DFT results

SrSiB2O6 (P212121) was studied in DFT (r2SCAN), where its mass density equals 3.65 g/cm^3 and its cohesive energy (E_coh) equals 6.52 eV per atom.
LaAg3Sb2 (P-6m2) was studied in r2SCAN+rVV10, where its mass density equals 8.22 g/cm^3, its formation energy with respect to competing phases equals 185 meV per atom, its cohesive energy (E_coh) equals 3.61 eV per atom and its N(E_F) equals 0.21 per eV per atom.
Within DFT (r2SCAN), ZnInGeN3 (Pna21) is found to have a mass density of 6.44 g/cm^3, a formation energy with respect to competing phases of 37 meV per atom and a cohesive energy (E_coh) of 3.91 eV per atom.
GaCrO3 (C2/m) was studied in r2SCAN+U, where its mass density equals 5.33 g/cm^3.
Within DFT (r2SCAN), BaCr5Fe3 (P-3m1) is found to have a mean atomic volume of 17.4 Å³/atom.
GaRuO3 (R32) was studied in DFT (r2SCAN), where its heat of formation equals -1.47 eV per atom.
Within an optimally tuned hybrid (PBE-based), BaHfSe3 (Pnma) is found to have a SR exact-exchange weight from optimal tuning of 34.9 % and a quadratic spread of the Wannier function used to tune the functional of 2.90 Å².
Ni3Pd2 (R-3m) was studied in DFT-PBEsol, where its net magnetic moment μ equals 0.55 Bohr magnetons per atom.